DFT results

Ba3Ag9Ga2 (Immm) | r2SCAN | electrons per atom (filled shells, Ga 4p): 2.7 | band centre from the Fermi level (filled shells, Ga 4p): -2.50 eV
Cs2Li2USe4 (C2/m, no. 12) | r2SCAN+rVV10 shifted to the HSE06 gap | onset of direct absorption at 1 per μm: 2.84 eV | computed onset above band gap: 0.13 eV | onset of direct absorption at 10 per μm: 3.72 eV | direct absorption at 589 nm: 0.00 per μm | efficiency of an ideal solar cell 0.5 μm thick by direct absorption: 3.7 %
C22H22CoN8O6S2 (P-1, no. 2) | r2SCAN+rVV10 | shear modulus: 7.0 GPa | Young's modulus: 17.9 GPa | Poisson ratio: 0.28 | density: 1.66 g/cm³ | hydrostatic bulk modulus: 11.5 GPa | universal anisotropy index: 3.2
Cu2(HF)2(HF2)F2 (C2/c, no. 15) | r2SCAN+SOC | orbital moments (spins along [1 0 0.91], Cu): 0.034 μB | orbital moments (spins along b, Cu): 0.039 μB
BaLa4Ti4O15 (P3c1, no. 158) | r2SCAN | energy above hull: 11 meV/atom | cohesive energy: 6.89 eV/atom | density: 6.14 g/cm³
Tl2PtS2 (Pbam, no. 55) | r2SCAN | volume: 24.3 Å³ per atom
RhPt3Zn (Cmcm, no. 63) | r2SCAN | reflectance (450 nm): 66 % | reflectance (550 nm): 69 % | reflectance (633 nm): 70 % | reflectance (650 nm): 70 %
YScZn2 (Fm-3m, no. 225) | r2SCAN | plasma frequency: 4.20 eV | rms Fermi velocity: 4.08 ×10⁵ m/s | resistivity times mean free path: 12.2 ×10⁻¹⁶ Ω m²
Hf6WBi2 (P-62m, no. 189) | r2SCAN | field gradient Vzz (W): 27.1 ×10²¹ V/m² | field gradient's asymmetry (W): 0.00 | field gradient Vzz (Bi): -2.60 ×10²¹ V/m² | field gradient's asymmetry (Bi): 0.00 | quadrupole coupling size (Bi): 26.5 MHz | highest NQR line (Bi): 4.42 MHz
K3Yb(SO4)3 (Cc, no. 9) | r2SCAN shifted to the HSE06 gap | refractive index at long wavelengths: 1.52 | electronic permittivity: 2.30 | refractive index at 589 nm: 1.53 | birefringence at long wavelengths: 0.023 | birefringence at 589 nm: 0.026 | Abbe number: 71
alpha-copper(II) phosphinate | r2SCAN+rVV10 | nearest neighbours (H–P): 1.41 Å | nearest neighbours (P–O): 1.52 Å | nearest neighbours (Cu–O): 1.94 Å
CaCuIn2 (Cmcm, no. 63) | r2SCAN | mean Bader charge (Ca): 1.36 e | mean Bader charge (Cu): -0.67 e | mean Bader charge (In): -0.35 e
ScHf2Ga9 (P4/mmm, no. 123) | r2SCAN | volume: 16.8 Å³ per atom
TiCuGa (Imma, no. 74) | r2SCAN | resistivity times mean free path along worst axis: 15.6 ×10⁻¹⁶ Ω m² | spin polarisation of current: -9 %
Ti4InSn (C2/m, no. 12) | r2SCAN | reflectance (450 nm): 50 % | reflectance (550 nm): 53 % | reflectance (633 nm): 53 % | reflectance (650 nm): 53 %
Ni2Ge(BO3)2 (R-3, no. 148) | r2SCAN+U+rVV10 | volume: 10.1 Å³ per atom
Dy3Ru4Al12 (P6_3/mmc, no. 194) | r2SCAN (remark: metallic, and in good metals electrons carry most of the heat) | bulk over shear modulus: 1.63 | longitudinal sound speed: 6.13 km/s | transverse sound speed: 3.57 km/s | mean sound speed: 3.96 km/s | Debye temperature: 462 K | minimum lattice thermal conductivity: 1.1 W/(m K)
FeCo2 (P-3m1) | r2SCAN | bulk modulus: 200 GPa
MgAg6In2 (P42/mnm) | r2SCAN | nearest neighbours (Ag–In): 2.88 Å | nearest neighbours (Mg–Ag): 2.91 Å
Ni6PdPt (P4/mmm, no. 123) | r2SCAN | site moments (Pd): 0.28 μB | site moments (Pt): 0.38 μB
CaC6 (R-3m) | r2SCAN | interband ε2 (0.5 eV): 29 | interband ε2 (0.75 eV): 6.8 | interband ε2 (1 eV): 3.9 | interband ε2 (1.25 eV): 2.8 | interband ε2 (1.5 eV): 3.1 | interband ε2 (2 eV): 1.8
Sc5IrGa4 (P4/mmm, no. 123) | r2SCAN | mean Bader basin volume (Sc): 11.6 Å³ | mean Bader basin volume (Ir): 26.1 Å³ | mean Bader basin volume (Ga): 24.5 Å³
AgIn4SbSe8 (R3m) | r2SCAN+rVV10 | states at Fermi level with spin-orbit coupling: 0.08 per eV per atom
Sr2Au7Zn (P-4m2, no. 115) | r2SCAN | states at the Fermi level per eV per atom of its element (Sr 4d): 0.55 | states at the Fermi level per eV per atom of its element (Au 5d): 0.12 | states at the Fermi level per eV per atom of its element (Zn 3d): 0.008